Computed values

compound & system & method & remark & result \\
\hline
amorphous SiO₂ surface with an OH density of 4.1 nm⁻² & reaction C6H15Si* + H2 → C6H16Si + H* at a full inhibitor layer of butyl(dimethylamino)dimethylsilane (bound by SiMe2(nBu)(NMe2) + H* → SiC6H15* + C2H7N; 2.1 per nm²), 1.45 nm² supercell, gas pressure 10 Pa & transition-state theory on rev-vdW-DF2//r2SCAN+rVV10 & r2SCAN+rVV10 missed its lab check on layers' densities and losses; one patch of a glass that a learned potential made; the slab has a lower form & log10 of the net turnover frequency in s⁻¹ at 150 °C, neglecting competing reactions -27.2; log10 of the net turnover frequency in s⁻¹ at 250 °C, neglecting competing reactions -21.6; log10 of the net turnover frequency in s⁻¹ at 350 °C, neglecting competing reactions -17.8; log10 of the net turnover frequency in s⁻¹ at 450 °C, neglecting competing reactions -15.0 \\
clean (111) facet of Cu & reaction RuO4 → RuO3* + O* at a full inhibitor layer of 1-octanethiol (bound by OctSH → C8H17S* + ½ H2; 6.1 per nm²), less one molecule per cell,, 1.48 nm² supercell, gas pressure 10 Pa & transition-state theory on optB88-vdW//r2SCAN+rVV10 & not checked against measurements; an unconfirmed saddle; its electronic state is in doubt; with estimated vibrations & Arrhenius activation energy Ea with the adsorbed state as initial state, T = 250 °C 0.77 eV; common logarithm of the forward reaction rate coefficient (per second, from the adsorbed state) at 250 °C 5.8; log10 kr (reverse reaction, kr in s⁻¹) at 250 °C 11.8; lg(rf / s⁻¹) per site, reverse reaction excluded, T = 250 °C 4.2 \\
bare TiN(100) & reaction [C6H5N]H* + MoO2(acac)2 → [C6H5N]MoO2(acac)* + Hacac (MoO2(acac)2 = bis(acetylacetonato)dioxomolybdenum) at a full inhibitor layer of aniline (bound by aniline → C6H6N* + ½ H2; 4.5 per nm²), less one molecule per cell,, 1.78 nm² cell, gas at 10 Pa & transition-state theory on r2SCAN+rVV10 & not checked against measurements; from a constrained structure, not a true saddle; its electronic state is in doubt; the top may be a constrained point on the way into the layer; with estimated vibrations & log10 of the net turnover frequency in s⁻¹ at 150 °C, neglecting competing reactions 1.8; log10 of the net turnover frequency in s⁻¹ at 250 °C, neglecting competing reactions 0.9; log10 of the net turnover frequency in s⁻¹ at 350 °C, neglecting competing reactions 0.4 \\
amorphous Si3N4 with 4.3 NH2 and 4.3 NH per nm², carrying the product of N-H* + Ru(cymene)(chd) → N-Ru(cymene)(chd·H)* & H2 adsorbed, cell footprint 1.16 nm² & rev-vdW-DF2//r2SCAN+rVV10 & not checked against measurements; one patch of a glass that a learned potential made; the reference surface relaxed to a lower form; the slab has a lower form & adsorption energy of the intact molecule, negative when bound -0.10 eV \\
amorphous HfO₂ surface with an OH density of 6.7 nm⁻² and chemisorbed O-Ru(EtCp)* formed when Ru(EtCp)(dmpd) reacts at O-H* and releases Hdmpd & reaction Ru(EtCp)* + H2 → RuH(EtCp)* + H* (with that H on an atom that held the fragment), cell footprint 1.19 nm² & rev-vdW-DF2//r2SCAN+rVV10 & not checked against measurements; one patch of a glass that a learned potential made; the reference surface relaxed to a lower form & ΔEr for forming the adsorbed products from the non-interacting reactants, with the surface annealed 0.40 eV \\
clean (110) facet of W & reaction MoCl5 → MoCl4* + Cl* at a full inhibitor layer of aniline (bound by aniline → C6H6N* + ½ H2; 2.7 per nm²), 1.48 nm² supercell, gas pressure 10 Pa & transition-state theory on r2SCAN+rVV10 & not checked against measurements; from a constrained structure, not a true saddle; the inhibitors move aside, over an unknown barrier; with estimated vibrations & Arrhenius activation energy Ea with the adsorbed state as initial state, T = 400 °C 0.14 eV; log10(A / s⁻¹) for the reaction from the adsorbed state at 400 °C 13.2; common logarithm of the forward reaction rate coefficient (per second, from the adsorbed state) at 400 °C 12.1; lg(rf / s⁻¹) per site, reverse reaction excluded, T = 400 °C 4.1 \\
clean (110) facet of Mo & reaction [C4H11O3Si]H* + MoCl5 → [C4H11O3Si]MoCl4* + HCl at a full inhibitor layer of butyltrihydroxysilane (bound by Si(nBu)(OH)3 → SiC4H11O3* + ½ H2; 5.2 per nm²), 1.54 nm² supercell, gas pressure 10 Pa & transition-state theory on optB88-vdW//r2SCAN+rVV10 & not checked against measurements; an unconfirmed saddle; each molecule is taken to wait as the bound ion; the reference layer relaxed to a lower form; with estimated vibrations & log10 of the reactive sticking coefficient at 400 °C -5.3 \\
bare Ru(0001) & reaction [C4H10O3Si]H* + Hf(NMe2)4 → [C4H10O3Si]Hf(NMe2)3* + HNMe2 (Hf(NMe2)4 = tetrakis(dimethylamido)hafnium) at a full inhibitor layer of butyltrihydroxysilane (bound by Si(nBu)(OH)3 → SiC4H11O3* + ½ H2; 5.1 per nm²), less one molecule per cell,, 1.57 nm² cell, gas at 10 Pa & transition-state theory on rev-vdW-DF2//r2SCAN+rVV10 & not checked against measurements; a product has no bond to the surface, and might desorb; the reference layer relaxed to a lower form; with estimated vibrations & log10 of the net turnover frequency in s⁻¹ at 150 °C, neglecting competing reactions -11.7; log10 of the net turnover frequency in s⁻¹ at 250 °C, neglecting competing reactions -10.7; log10 of the net turnover frequency in s⁻¹ at 350 °C, neglecting competing reactions -10.1 \\
Co native oxide surface model: wurtzite CoO(0001), 5.7 OH/nm², all bridging & HfCl4 adsorbed on a full inhibitor layer of butylphosphonic acid (bound by BuPO3H2 → PC4H10O3* + H*; 2.8 per nm²), cell footprint 1.40 nm² & transition-state theory on r2SCAN+rVV10 & not checked against measurements; it binds more strongly between the inhibitors; with estimated vibrations & activation energy for molecular desorption from the Arrhenius equation at 250 °C 1.50 eV; log₁₀ of the Arrhenius prefactor for desorption of the intact molecule, in s⁻¹, at 250 °C 18.4; log10 of the molecular desorption rate constant in s⁻¹ at 150 °C 0.5; log10 of the molecular desorption rate constant in s⁻¹ at 250 °C 4.0; log10 of the molecular desorption rate constant in s⁻¹ at 350 °C 6.3 \\
bare Co(0001) & tetraisopropoxohafnium adsorbed, 1.47 nm² cell & r2SCAN+rVV10 & - & closest Hf···Co contact, Hf of the molecule to Co of the surface 2.56 Å; closest O···Co contact, O of the molecule to Co of the surface 2.10 Å; Δd_max(Hf–O)/d0 upon adsorption 14 %; net Bader charge on the adsorbed molecule -0.18 e \\
amorphous MoO3 with 4.1 OH per nm² (a model of molybdenum's native oxide), carrying the product of Ru(PhEt)(Et-chd) → Ru(PhEt)* + Et-chd & reaction Ru(PhEt)* + H2 → RuH(PhEt·H)*, cell footprint 1.46 nm² & rev-vdW-DF2//r2SCAN+rVV10 & not checked against measurements; a lower path may exist; a structure isn't fully relaxed; an approximate top, which may be no true saddle; includes a rearrangement of the surface; its electronic state is in doubt; one patch of a glass that a learned potential made; the precursor's own reaction is doubtful & reaction barrier from the adsorbed state 1.12 eV \\